Computed values

Task: estimate the r2SCAN meta-GGA result for Li7Al3 (space group C2/m, no. 12) (using the Ag7Al3 cell parameters).
Answer: calculated band-gap energy 0.00 eV